Computed values

Calculations on GeSi3 [R3m, rhombohedral] with PBEsol yield a hole mass (harmonic mean over directions) of 0.185 m_e. With PBEsol, we obtain for the gallium indium oxide GaInO3 [P6_3/mmc, hexagonal] a hole mass (harmonic mean over directions) of 1.505 m_e. Calculations on the gallium aluminum nitride GaAl3N4 [P3m1, trigonal] (+1.5% isotropic strain within the (0001) plane) with revPBE+D3(BJ) yield a hole mass (harmonic mean over directions) of 0.646 m_e. With r2SCAN, we obtain for the indium gallium aluminum nitride In3GaAl2N6 [Cm, monoclinic] ((001) biaxial strain, ε_∥ = +2.4%, ε_⊥ = 0) a hole mass (harmonic mean over directions) of 0.414 m_e. With LAK, we obtain for cubic BaZrO3 [Pm-3m] (remark: doubtful) a hole mass (harmonic mean over directions) of 1.317 m_e. With RPBE, we obtain for Cd2GeSiO6 [R3, rhombohedral] (remark: doubtful) a hole mass (harmonic mean over directions) of 2.201 m_e. With GFN1-xTB (tight binding), we obtain for SiGe [Imm2, orthorhombic] ((010) biaxial strain, ε_∥ = +1%, ε_⊥ = 0) (remark: doubtful: the gap is so narrow that the bands may be inverted) a hole mass (harmonic mean over directions) of 0.179 m_e. With PBE, we obtain for HfGe2SiO8 [Cmmm, orthorhombic] ([010] axis strained uniaxially by +2.4%) a hole mass (harmonic mean over directions) of 1.870 m_e.